{"compound": "NbAu2", "space_group": "Cmmm", "method": "DFT-HSE06", "density of states within about 0.4 eV of the Fermi energy [states/eV per atom]": 0.251}